Computed values

[r2SCAN meta-GGA] Ta2Nb3C4 (space group C2/m): density = 10.38 g/cm³, energy above competing phases = 35 meV/atom, cohesive energy = 7.94 eV/atom, states at Fermi level = 0.28 per eV per atom
[r2SCAN meta-GGA] Tm2PdAs (space group P2_1/m): density = 10.04 g/cm³, energy above competing phases = 172 meV/atom, states at Fermi level = 0.58 per eV per atom
[r2SCAN meta-GGA] copper(I) tetracyanoborate (space group P-43m): density = 1.90 g/cm³, energy above competing phases = 492 meV/atom, cohesive energy = 5.76 eV/atom; vs measured: density 1.94 g/cm³ (experimental density, not X-ray)
[r2SCAN meta-GGA] copper germanium selenide (space group Cc): density = 5.61 g/cm³, energy above competing phases = 12 meV/atom, cohesive energy = 3.50 eV/atom; vs measured: Cu2GeSe3 (Imm2): density 5.57 g/cm³